Computed values

amorphous indium zinc oxide with an atomic In:Zn ratio of 1:3, Zn atom (bonded to 4 O; 2.22 Å from the defect) at interstitial H (charge -1; as a hydroxyl; nearest metals Zn at 2.2 Å, In at 2.4 Å, Zn at 2.5 Å, In at 2.6 Å and Zn at 2.6 Å); LAK on r2SCAN geometries (remark: such values missed their lab check; a learned potential made the glass; it may ionize in a larger cell; metals trap two of the electrons, and in HSE06 such forms are almost never as stable as charge +1; includes a lasting rearrangement of the glass); ⁶⁷Zn NQCC (C_Q): -14.5 MHz
a-InGaZnO$_{4}$ obtained at a quenching rate of 270 K ps⁻¹, O atom (bonded to 1 In and 2 Ga at 1.86 to 2.09 Å), sample 3, generated by quenching, no defect introduced; r2SCAN (remark: such values missed their lab check; a learned potential made the glass); C_Q (e²qQ/h) of ¹⁷O: 5.64 MHz; EFG asymmetry parameter η: 0.07
monoclinic HfO2, Tc on Hf's site, net spin 2 μB at charge +1 and 3 μB at charge 0; HSE06 + one-dimensional multiphonon theory (remark: from an extrapolated curve; other routes probably dominate; depends on where the coupling is taken; such values missed their lab check badly, and real capture can be far faster); σ$_{n}$ (direct multiphonon, 300 K, q = +1): 1.3e-23 cm²; σ$_{n}$ (direct multiphonon, 150 K, q = +1): 1.4e-24 cm²; σ$_{n}$ (direct multiphonon, 450 K, q = +1): 1.6e-22 cm²; nonradiative electron capture coefficient at room temperature, direct multiphonon emission, for a center initially in charge state +1: 1.2e-16 cm³/s; E$_{σ}$ for electron capture near 300 K, initial charge state q = +1: 0.14 eV
bare W(110), HfCl4 adsorbed on a full inhibitor layer of pyridine (bound by pyridine → C5H4N* + ½ H2; 4.7 per nm²), less one molecule per cell,, 1.48 nm² cell; r2SCAN+rVV10 (remark: not checked against measurements; the inhibitors move aside, over an unknown barrier); E$_{ads}$ of the molecule (negative = bound): -3.02 eV
amorphous In-Ga-Zn oxide (In:Ga:Zn = 4:2:3), O atom (bonded to 2 In and 2 Ga at 1.92 to 2.18 Å), defect-free, quenched sample 1; r2SCAN (remark: such values missed their lab check; a learned potential made the glass); C_Q (e²qQ/h) of ¹⁷O: 2.84 MHz; EFG asymmetry parameter η: 0.88
Si(100) 2×1 with both atoms of every dimer bearing one H, etch step (*Si)2(*SiH)SiH + Cl2(g) → (*Si)2SiHCl + *SiHCl (Cl2 breaking the Si-Si dimer bond), lateral cell area of 1.18 nm²; r2SCAN+rVV10 (remark: not checked against measurements); pre-reaction adsorption energy, negative for a bound state: -0.21 eV; reaction energy with the separated reactants as the zero of energy: -3.49 eV
the reaction Rh(cod)(Cp)* + O* → Rh(cyclo[CCHCHCHCH])(cod)* + OH* on Rh(111) precovered with 7.6 O per nm², 1.57 nm² cell, cod: 1,5-cyclooctadiene; harmonic transition-state theory on optB88-vdW//rev-vdW-DF2 (remark: the same calculation in rev-vdW-DF2 missed its lab check on clean surfaces' barriers; the layer rearranges into a higher form than its reference, and a lower one may exist; the search may have missed a lower arrangement of the layer; may be too fast, as any rise to the separated fragments isn't counted); log10 of the forward reaction rate per site in s⁻¹ at unit coverages and 200 °C: 8.0; log10 of the forward reaction rate per site in s⁻¹ at unit coverages and 300 °C: 8.9; log10 of the forward reaction rate per site in s⁻¹ at unit coverages and 400 °C: 9.4
TaN in P-6m2, free-standing 0.73 nm thick (11-20) film, 5 atomic layers, 300 K, current along [0001]; r2SCAN (remark: not checked against measurements; magnetic here, unlike the bulk, perhaps spuriously; functionals differ widely on its moments; very sensitive to the Fermi level); ballistic conductance per width G/W at -0.2 eV relative to the Fermi level: 4.66 G₀/nm; ballistic conductance per width G/W at -0.1 eV relative to the Fermi level: 5.29 G₀/nm; ballistic conductance per width G/W at +0.1 eV relative to the Fermi level: 5.30 G₀/nm; ballistic conductance per width G/W at +0.2 eV relative to the Fermi level: 4.16 G₀/nm
Ti in P63/mmc, randomly placed interstitial B atoms, 12.0 per 100 lattice sites; PBEsol (remark: the lattice partly rebuilt itself on relaxing; a cell changed shape, which a film might not allow); g(E$_{F}$), electronic density of states per atom at the Fermi level: 1.2 states/(eV atom)
OH-terminated amorphous SiO$_{2}$ (4.1 OH nm⁻²), reaction [C2H3O2]* + Ru(tmm)(CO)3 → [C2H3O2]Ru(tmm)(CO)2* + CO (Ru(tmm)(CO)3 = tricarbonyl(trimethylenemethane)ruthenium) at a full inhibitor layer of acetic acid (bound by AcOH + OH* → C2H3O2* + H2O; 3.4 per nm²), less one molecule per cell,, 1.45 nm² slab cell, gas phase at 10 Pa; transition-state theory on HSE06-D3(BJ)//r2SCAN+rVV10 (remark: not checked against measurements; an unconfirmed saddle; one patch of a glass that a learned potential made; the slab has a lower form; with estimated vibrations); log10 of the rate constant from the adsorbed state in s⁻¹ at 250 °C: -6.2
β-trisilicon tetranitride, pair made of interstitial hydrogen and carbon on the silicon site ($\mathrm{H_{i}}$–$\mathrm{C_{Si}}$), total magnetization (μB): 1 for q = 0, 0 for q = -1, metastable minimum for q = -1; DD-r2SCAN (remark: one charge is never the lowest (negative U); it has rearranged away from the named sites; such barriers missed their lab check, and real ones can be far lower); classical hole capture barrier at charge -1 from the configuration coordinate diagram: 1.52 eV; E$_{b}$ (Marcus), hole capture, q = -1: 1.78 eV
interstitial N$_{2}$ in an amorphous In–Ga–Zn oxide with atomic ratio In:Ga:Zn = 3:1:1, at a void-edge site hosting molecular N$_{2}$ at q = 0, neither N coordinated to a metal, E$_{F}$ = E$_{C}$, N$_{2}$ gas reference; r2SCAN (remark: a learned potential made the glass; not checked against measurements; without dispersion; one site in one model); charged-state formation energy (q = 0): 0.10 eV
ligand-exchange equilibrium [TaO(OH)$_{3}$(H$_{2}$O)$_{2}$] + HF ⇌ [TaF(OH)$_{4}$(H$_{2}$O)] + H$_{2}$O in water; LC-ωPBE-D3(BJ)/SMD//B3LYP-D4 with no outer waters (remark: not checked against measurements, and ωB97M-V/SMD's mean absolute error on binding constants is 8.1 log units); decadic logarithm of K$_{eq}$ at 25 °C: 11.8
clean TiN(100) slab, C atom (in C5H5; bonded to H and 2 C; one of 3 alike) of the adsorbed product of the step RuCp2 → Ru(C5H5)* + C5H5*, adsorbate coverage of 0.86 per nm²; r2SCAN ΔSCF on r2SCAN+rVV10 geometries (remark: its lab check passed, but had no case like this; the product may have lower forms); C 1s core-electron binding energy (CEBE) from E$_{F}$ on a scale anchored to one measured line: 284.50 eV
dissociation of adsorbed CHNH into adsorbed CNH and H on Co(0001); rev-vdW-DF2 (remark: not checked against measurements); reaction energy at infinite separation of the adsorbed species: 0.11 eV
alpha-aluminum(III) oxide in R$\bar{3}$c, bromine on the oxygen site (BrO), M$_{tot}$ = 0 μ_B at q = +5, M$_{tot}$ = 1 μ_B at q = +4; DD-r2SCAN (remark: it has rearranged away from the named sites; one charge is never the lowest (negative U); an unsure charge correction); mass-weighted atomic displacement between the relaxed +5 and +4 charge states: 3.06 amu^½ Å; max. atomic displacement, +5/+4: 0.29 angstrom